{"compound": "Nb3CN2", "space_group": "P-6m2", "system": "neutral Nb vacancy (next to 6 N), 24-atom cell, from the pure elements", "method": "LDA", "remark": "doubtful: it includes the strain energy of another functional's geometry", "defect formation energy [eV]": 4.66}
{"compound": "β-Si3N4", "space_group": "P63/m", "system": "neutral Si interstitial, 28-atom cell, N-rich", "method": "PBEsol", "defect formation energy [eV]": 8.89}
{"compound": "In2GaN3", "space_group": "C2/m", "system": "neutral In vacancy, under +2.25% of biaxial strain in the (10-10) plane ({211} on the underlying cubic axes), 24-atom cell, from the pure elements", "method": "PBE", "remark": "doubtful: it includes the strain energy of another functional's geometry", "defect formation energy [eV]": 4.20}
{"compound": "In6P3As2Sb", "space_group": "#1", "system": "In(i)^{×}, 24-atom supercell, referenced to the pure elements", "method": "LDA", "remark": "doubtful: it includes the strain energy of another functional's geometry", "defect formation energy [eV]": 2.30}
{"compound": "SiP2", "space_group": "#55", "system": "Vac(Si)^{×} (site 2 of 2), P-rich case, periodic cell with 48 atoms", "method": "SevenNet-0+D3(BJ) (machine-learned potential)", "defect formation energy [eV]": 0.90}
{"compound": "Nb3Zr2HfN6", "space_group": "#6", "system": "H(i)^{×}, 24-atom supercell, referenced to the pure elements", "method": "PBE", "remark": "doubtful: it includes the strain energy of another functional's geometry", "defect formation energy [eV]": 0.62}
{"compound": "Al5Cu2AgIr2", "space_group": "#8", "system": "Vac(Cu)^{×} (10-fold site), 30-atom supercell, referenced to the pure elements", "method": "PET-OMAD-S (machine-learned potential)", "defect formation energy [eV]": 1.19}
{"compound": "Al3GaN4", "space_group": "#6", "system": "N(i)^{×}, 32-atom supercell, referenced to the pure elements", "method": "LDA", "remark": "doubtful: it includes the strain energy of another functional's geometry", "defect formation energy [eV]": 3.79}
{"compound": "WTa2", "space_group": "#123", "system": "Vac(Ta)^{×} (next to 8 W), W-rich case, periodic cell with 24 atoms", "method": "MACE-MPA-0 (machine-learned potential)", "defect formation energy [eV]": 4.55}
{"compound": "GaBPAs", "space_group": "#156", "system": "Ga(i)^{×}, 36-atom supercell, referenced to the pure elements", "method": "PBEsol", "defect formation energy [eV]": 1.99}
{"compound": "InAg3", "space_group": "#164", "system": "Vac(Ag)^{×} (next to 12 Ag), Ag-rich case, periodic cell with 36 atoms", "method": "r²SCAN", "defect formation energy [eV]": 1.00}
{"compound": "TaTiSi2", "space_group": "#187", "system": "Vac(Ta)^{×}, 36-atom supercell, referenced to the pure elements", "method": "PBE", "remark": "doubtful: it includes the strain energy of another functional's geometry", "defect formation energy [eV]": 1.93}